First-principles data

| compound | symmetry | system | functional | remark | result |
|---|---|---|---|---|---|
| clean (111) facet of Cu | - | bis(dimethylamino)dimethylsilane adsorbed, lateral cell area: 0.88 nm² | RPBE//r2SCAN+rVV10 | not checked against measurements | molecular adsorption energy (negative if bound) 1.22 eV |
| the reaction SiHI2* → SiI2* + H* on Si-terminated tetragonal MoSi2(112) | - | - | harmonic transition-state theory on rev-vdW-DF2 | this method missed its lab check on barriers; a pose with a barely broken bond is lower | log10 kb (s⁻¹ per site, unit coverages) at 300 °C 5.1 |
| NbO⁺ formation from gas-phase Nb(O)H (e⁻ + Nb(O)H → NbO⁺ + H + 2e⁻) | - | - | B2GP-PLYP-D3(BJ)//ωB97X-D3(BJ) | not checked against measurements | thermochemical threshold at 0 K 9.77 eV |
| clean NiSi(010) (Pnma setting, b the shortest axis) | - | Ta atom (bonded to 5 Cl, and to 2 Ni and Si of the surface) of intact adsorbed TaCl5, surface coverage 0.89 nm⁻² | RPBE ΔSCF on r2SCAN+rVV10 geometries | its lab check passed, but had no case like this; the thin slab distorts; the surface is metastable, as it has a lower form; its calibration, in a metal, may not carry over; at best metastable, as a reacted form is lower; less sure for a transition metal in a compound | Ta 4f7/2 core-level binding energy relative to EF (calibrated against one experimental peak) 24.70 eV |
| YAuIn | #189 | crystal structure from r2SCAN | r²SCAN | - | ⟨vF⟩ 5.99 ×10⁵ m/s |
| gas-phase dissociation Mo(iPrCp)2H2⁺ → Mo(iPrCp)2H⁺ (rearranged) + H | - | - | ωB97M-V//ωB97X-D3(BJ) | not checked against measurements; a ground state's spin is unsure | 0 K dissociation energy 2.65 eV |
| clean (001) face of TiSi₂ in the C54 structure | - | Cl atom (bonded to Mo, and to Ti of the surface; one of 2 alike) of intact adsorbed MoO2Cl2, surface coverage 0.64 nm⁻² | r2SCAN ΔSCF on r2SCAN+rVV10 geometries | its lab check passed, but had no case like this; the thin slab distorts; the surface is metastable, as it has a lower form; partly dissociated, with a bond stretched by over 18%; at best metastable, as a reacted form is lower | Cl 2p3/2 core-level binding energy relative to EF (calibrated against one experimental peak) 198.61 eV |
| H-terminated Si(110) (one H per top Si atom) with 1.6 HF per nm² adsorbed | - | removal of one surface atom as SiF2(g), lateral cell area of 1.25 nm² | rev-vdW-DF2//r2SCAN+rVV10 | not checked against measurements; a rebuilt layer, which a real surface needn't reach; an upper bound | lowest removal energy found among the sites, with any ligands supplied by the surface 1.31 eV |
| [Ti(C₅H₇O₂)(OH)₃(H₂O)] (solvent: water) | - | distorted octahedral, singlet, ligand bound by 2 carbonyl O; ligand, in any protonation state: acetylacetonate | ωB97M-V/SMD//B3LYP-D4 with no outer waters | - | intrinsic atomic orbital (IAO) charge of the Ti atom 1.47 e; intrinsic atomic orbital charge on the acetylacetonate ligand -0.41 e; average IAO charge per hydroxide ligand -0.39 e; IAO charge on the water ligand 0.12 e; net atomic charge of the most positive H from IAO population analysis 0.427 e |
| HfCl₄ on the 0.5 ML threefold-O (2×1) precovered W(110) surface | - | molecular adsorption, coverage 0.88 nm⁻² | vdW-DF2 | partly dissociated, with a bond stretched by over 18%; at best metastable, as a reacted form is lower in r2SCAN+rVV10 | min. d(Hf–O), adsorbate Hf to surface O 2.16 Å |
| low-density a-SiO₂ | - | one Cl2 molecule, at one supercell's bottleneck, ringed by 8 Si and 8 O atoms and centred 2.86 Å from the nearest atom of the empty host, with a closest Cl–O contact of 2.93 Å | r2SCAN on r2SCAN+rVV10 geometries | not checked against measurements; the glass is a bond-switching model | permeation activation energy EP (maximum along the most favorable pathway through the glass, measured from the free gas) 0.18 eV; bottleneck energy of the easiest diffusion path through the glass, relative to the most stable site 0.38 eV |
| a single W adatom on one layer of pseudomorphic Rh on Ru(0001) | - | - | r2SCAN+rVV10 | the added element's arrangement is assumed | nearest-neighbor Rh distance at the saddle point of the minimum-barrier hop 2.23 Å; zTS − z_top(clean) for the lowest-barrier hop 1.65 Å; Bader charge at the transition state of the lowest-barrier hop 0.72 e; absolute value of the Hirshfeld-projected spin moment on the adatom, easiest-hop TS 0.00 Bohr magnetons |
| H-covered Si₀.₅Ge₀.₅(100) surface (2×1, 1 H on each dimer atom) | - | etch step (*Ge)(*GeH)(*Si)SiH + H(g) → (*GeH)(*Si)SiH2 + *Ge• (H• breaking the Si-Ge back bond, from the Si side), at a site with one Si that starts bonded to H at 1.49, Si at 2.36, Ge at 2.40 and Ge at 2.45 Å, whose 2.40 Å bond breaks, 1.22 nm² cell | r2SCAN+rVV10 | not checked against measurements; one random arrangement of the alloy | product energy relative to the separated reactants -1.10 eV |
| loss of one H atom from adsorbed CH₂CH to the surface, forming CH₂C* and H*, on Si-terminated Mo₅Si₃(110) | - | - | harmonic transition-state theory on r2SCAN+rVV10//rev-vdW-DF2 | the same calculation in rev-vdW-DF2 missed its lab check on barriers; the barrier may be too low, as DFT didn't follow the whole path | base-10 logarithm of the forward reaction rate constant in s⁻¹ at 200 °C 6.2; base-10 logarithm of the forward reaction rate constant in s⁻¹ at 300 °C 7.4; base-10 logarithm of the forward reaction rate constant in s⁻¹ at 400 °C 8.3; log10 kb (s⁻¹ per site, unit coverages) at 300 °C 3.9 |
| (Y, W) co-doped monoclinic ZrO₂ (P21/c) with 12.5% Y and 6.25% W on the cation sites | - | stress-free, Zr₂₆Y₄W₂O₆₄ SQS supercell, one configuration | HSE | not checked against measurements | shortest edge length of the pseudo-cubic unit cell 5.176 Å; pseudocubic lattice parameter bpc, with apc ≤ bpc ≤ cpc 5.211 Å; longest pseudocubic lattice parameter 5.352 Å |
| solid Zr(C5H4SiMe3)(C7H7) (C5H4SiMe3 has SMILES C[Si](C)(C)c1cc[cH-]c1, C7H7 has SMILES C1=CC=C[CH-]C=C1) | - | molecular crystal, space group P21/c, 4 formula units per primitive cell | r2SCAN+rVV10//rev-vdW-DF2 | the same calculation in rev-vdW-DF2 missed its lab check on differences between like compounds | electronic energy change on sublimation (no vibrational terms) 122.4 kJ mol⁻¹; subl. enthalpy (298 K) 116.9 kJ mol⁻¹ |
| P21/c monoclinic HfO₂ with cation-site Ta (6.25%) and anion-site N (3.12%) | - | stress-free, Hf₃₀Ta₂O₆₂N₂ SQS supercell, one configuration | r²SCAN | not checked against measurements | shortest edge length of the pseudo-cubic unit cell 5.106 Å; pseudocubic lattice parameter bpc, with apc ≤ bpc ≤ cpc 5.169 Å; longest pseudocubic lattice parameter 5.297 Å |
| a-HfO₂ slab with 6.7 surface OH per nm² | - | reaction O-H* + HfCl4 → O-HfCl3* + HCl at a full inhibitor layer of trimethoxy(phenyl)silane (bound by SiPh(OMe)3 + H* → SiC8H11O2* + CH4O; 2.5 per nm²), less one molecule per cell,, 1.19 nm² surface unit cell, gas-phase pressure of 10 Pa | transition-state theory on ωB97M-V//r2SCAN+rVV10 | not checked against measurements; one patch of a glass that a learned potential made; the reference layer relaxed to a lower form; with estimated vibrations | common logarithm of the net per-site reaction rate in s⁻¹ at 150 °C, competition from other reactions ignored -9.2; common logarithm of the net per-site reaction rate in s⁻¹ at 250 °C, competition from other reactions ignored -4.9; common logarithm of the net per-site reaction rate in s⁻¹ at 350 °C, competition from other reactions ignored -2.0 |
| Mo | Im-3m | free-standing 1.1 nm thick (100) film, 7 atomic layers, with 10.1 F atoms/nm² adsorbed in an ordered layer on the top face | r²SCAN | this method missed its lab check on elements' work functions | average work function of the top and bottom surfaces 4.66 eV |
| gas-phase reaction Ru(EtCp)(dmpd) + Si(OH)4 → Ru(OSi(OH)3)(dmpd) + EtCpH | - | second reactant: a molecular model of a silanol, in a model with no Si-H; surface modeled: silica; EtCpH: 1-ethylcyclopentadiene, dmpd: 2,4-dimethylpentadienyl | ωB97X-D3(BJ) | the new group bends back onto the metal, which a surface may not allow | interatomic distance R(Ru-O) of the newly created bond in the first product 2.03 Å; MBO(Ru–O) for the new bond in the first product 0.53; Hirshfeld stockholder charge on the first product's ruthenium atom 0.41 e |
| initially clean β-Si₃N₄(101̄0) with 4.5 N/nm² replaced by F (3 F per N) | - | lateral cell area of 1.32 nm² | r2SCAN+rVV10 | a rebuilt layer, which a real surface needn't reach | valence-band maximum (VBM) of the upper half-slab on the absolute vacuum scale -7.95 eV; lowest unoccupied state in the upper half of the slab, referenced to the vacuum level -3.04 eV |
| SiN(CH₃)₂ + H → HN(CH₃)₂ + Si (all species adsorbed on Ni-terminated δ-Ni₂Si(100), indexed with b < a < c) | - | - | optB88-vdW//rev-vdW-DF2 | the same calculation in rev-vdW-DF2 missed its lab check | reaction barrier referenced to the separately adsorbed reactants 1.62 eV |
| monolayer BN on a polar monolayer of α-In2Se3-type Ga2Se3 | - | √7×√7 on √3×√3 cells, rotated by 11°, the polar layer strained to fit, the polar layer's dipole towards BN, which lies on its fourfold side | rev-vdW-DF2 with spin-orbit coupling | not checked against measurements | ΔEv (BN edge minus polar-layer edge) -1.041 eV; valence band maximum of BN relative to the vacuum level below the polar layer -7.248 eV; conduction band discontinuity, Ec(BN) − Ec(polar layer) 2.764 eV; E_CBM(BN) − E_vac(below the polar layer) -2.570 eV |
| electron-induced loss of a singly charged chlorine cation from gas-phase CFCl₃ leaving neutral CFCl₂ and 2 free electrons | - | - | r2SCAN-D4//ωB97X-D3(BJ) | - | thermochemical threshold at 0 K 16.06 eV |
| InGaZnO₄ (amorphous, low density, 5.53 g/cm³) | - | O atom (bonded to 1 In, 1 Ga and 2 Zn; 2.81 Å from the defect) at interstitial H (charge -1; as H on metal; nearest metals Zn at 1.6 Å, Zn at 1.7 Å, Zn at 2.5 Å, Zn at 2.9 Å and Zn at 3.1 Å) | r²SCAN | not checked against measurements; a learned potential made the glass; usually not the lowest form at this charge; includes a lasting rearrangement of the glass; without the cell's charged background, about 0.2 eV higher per unit of positive charge; with the core hole its sign may differ | initial-state O 1s binding energy relative to the average for oxygen in the defect-free film 0.49 eV; ΔEB(O 1s, initial state) with respect to the same site in the defect-free cell -0.14 eV |
| an extra Mg atom in amorphous Al2SiO5 | - | mean over cells' lowest sites | PBEsol on r2SCAN geometries | not checked against measurements; a learned potential made the glass; a charge between them is left out, as it didn't stay on the guest | trap level Et − Ev (2+/0) 2.97 eV |
| amorphous In-Ga oxide (In:Ga = 1:1) | - | Ga atom (bonded to 5 O; 3.81 Å from the defect) at an O vacancy holding one H (charge +1; as H on metal; the missing O was bonded to 1 In and 2 Ga; nearest metals Ga at 1.8 Å, In at 2.0 Å, Ga at 2.7 Å, Ga at 3.0 Å and In at 3.2 Å) | r²SCAN | such values missed their lab check; a learned potential made the glass | ⁷¹Ga QCC (C_Q) -15.4 MHz; EFG asymmetry parameter η 0.77 |
| an isolated pair of neutral Be and Ca atoms | - | lowest electronic state found, positive if the Ca end is positive | scalar-relativistic r2SCAN | - | electric dipole moment at an internuclear distance of 1.3 Å 4.99 D; electric dipole moment at an internuclear distance of 1.4 Å 4.58 D; electric dipole moment at an internuclear distance of 1.5 Å 4.27 D; electric dipole moment at an internuclear distance of 1.6 Å 4.20 D; electric dipole moment at an internuclear distance of 1.8 Å 4.69 D; electric dipole moment at an internuclear distance of 2 Å 5.37 D |
| krypton–zirconium neutral-atom pair in isolation | - | lowest state found, E(AB) − E(A) − E(B) | scalar-relativistic CCSD(T) | not checked against measurements | energy relative to the separated atoms at R = 0.9 Å 294.7 eV; energy relative to the separated atoms at R = 1 Å 197.2 eV; energy relative to the separated atoms at R = 1.1 Å 134.0 eV; energy relative to the separated atoms at R = 1.2 Å 92.47 eV; energy relative to the separated atoms at R = 1.3 Å 63.17 eV; energy relative to the separated atoms at R = 1.4 Å 43.60 eV |
| second intermediate in the aqueous cleavage of the Al-O bond of Al(OH)2(H2O)-OSi(OH)3 (a cluster model of a silicate of Al) by H3PO4 | - | 3 further explicit waters, etchant at 1 mol/L, a path on which the metal first binds the new group; at this point: with the bond whole and a new group other than water on the metal | B3LYP-D4/C-PCM | - | Al–O(leaving group) distance 1.747 Å |
| the second intermediate in the aqueous cleavage of the Si-O bond of Si(OSiH3)2F-OSiH3 (a cluster model of SiO2) by water (helped by NH4⁺) | - | 3 further explicit waters, etchant at 1 mol/L, associative path; at this point: adduct | ωB97M-V/SMD//B3LYP-D4 | - | Si(central)–O(leaving) Wiberg index 0.52; IAO charge on the central Si atom 1.90 e; IAO charge on the leaving O -0.98 e |
| α-alumina | #167 | Oᵢ–Cl_O, minimum-energy configuration at every charge state | DD-r2SCAN | not checked against measurements | algebraically smallest eigenvalue of Pij, the elastic dipole tensor, in the +1 charge state with EF at the valence-band edge (positive if the crystal expands) 23.4 eV; intermediate principal component of the defect elastic dipole in charge state +1, Fermi energy at the valence-band maximum, positive for a defect that expands the host 39.6 eV; maximum principal elastic dipole, charge +1, EF − E_VBM = 0 (positive for expansion) 45.3 eV |